DFT results

PBE+D3(BJ) predicts that the point defect Cd_In (next to 1 P and 3 Sb) in trigonal In₃PSb₂ (No. 156) (1 of 12 replaced) has a mean density of states in a window of roughly ±0.4 eV centred on E_F of 0.147 states/eV per atom.
revPBE predicts that the point defect V_Al (q = 0) in trigonal ScGa₂AlN₄ (scandium gallium aluminum nitride) (No. 156) (simulation box of 32 atoms) (remark: doubtful: the moment doesn't fit the electron count, so bands are partly filled on this k-mesh) has a calculated largest gap near E_F of 0.920 eV and a calculated energy gap between occupied and unoccupied states of 0.000 eV.